Simulation summary

tetragonal CuPd2Mg (No. 123) / r2SCAN / basal-plane resistivity due to electron-phonon scattering at 300 K 3.648 uOhm cm / phonon-limited resistivity along the c axis at 300 K 5.033 uOhm cm / electron-phonon interaction constant lambda 0.105 / mean free path of electrons at 300 K 41.73 nm